Crystal  Symmetry  Case  Functional  Result
intermetallic SrAl12  C2/m  Ge-on-Al substitution (site 3 of 3), 1/24 substitution  r2SCAN meta-GGA  N(E) within ~0.4 eV of E_F 0.391 states/eV per atom
bcc molybdenum  -  -  TM  N(E) within ~0.4 eV of E_F 0.649 states/eV per atom
Sr6Ga5N (strontium gallium nitride)  R-3c  Fe-on-Ga substitution (3-fold site), 1/10 substitution  vdW-DF2  N(E) within ~0.4 eV of E_F 0.494 states/eV per atom; spin polarization near E_F -21.91 %; total spin magnetic moment of the cell 2.094 Bohr magnetons; max. atomic spin moment m_s 2.739 Bohr magnetons
hexagonal pentaniobium trisilicide  -  Sb-on-Si substitution, 1/12 substitution  GGA-PBEsol  N(E) within ~0.4 eV of E_F 0.641 states/eV per atom